DFT results

1. HfZrO4 [Pc], Sr on Hf's site next to Ta on Hf's site, polar orthorhombic phase, Hf and Zr in alternate (001) planes, charge -2, spin 1/2, about C1 symmetry, nucleus: Zr with 7 O at 2.07 to 2.23 Å, 3.44 Å from the atom with the most spin: r²SCAN on HSE06 geometries (remark: hardly checked against measurements for such a metal; the isotropic part lacks core polarization; in a test radical the isotropic part was over 25% off the all-electron value) Zr-91 spin-dipolar hyperfine constant A_dip (A∥ = A_iso + 2A_dip) -0.84 MHz
2. monoclinic ZrO2 [P21/c], Ru on Zr's site, charge 0, spin 1, about C1 symmetry, nucleus: Zr with 7 O at 2.06 to 2.30 Å, 3.34 Å from the atom with the most spin: r²SCAN on HSE06 geometries (remark: hardly checked against measurements for such a metal; the isotropic part lacks core polarization; in a test radical the isotropic part was over 25% off the all-electron value) Zr-91 spin-dipolar hyperfine constant A_dip (A∥ = A_iso + 2A_dip) -0.74 MHz
3. ZrSiO4 [I41/amd], N on O's site next to a vacancy of O, charge 0, spin 1/2, about Cs symmetry, nucleus: Zr with 6 O at 2.07 to 2.27 Å and 1 N at 2.12 Å, 3.06 Å from the atom with the most spin: DD-PBE0 on HSE06 geometries (remark: this charge is never the stable one; the isotropic part lacks core polarization) Zr-91 spin-dipolar hyperfine constant A_dip (A∥ = A_iso + 2A_dip) -2.05 MHz